trigonal Al1 Cr1 F6 (P-31c), mercury substituting for aluminum, on 1 of 6 sublattice sites | HSE | calculated maximum gap around the Fermi energy 4.622 eV | calculated energy gap between occupied and unoccupied states 0.288 eV | net magnetic moment of the simulation cell (spin only) 17 Bohr magnetons | maximum atom-resolved spin moment 2.786 Bohr magnetons
orthorhombic NaHCN2 (Pbcm), neutral oxygen in an interstitial position, supercell of 40 atoms | r²SCAN | calculated maximum gap around the Fermi energy 3.518 eV | calculated energy gap between occupied and unoccupied states 3.518 eV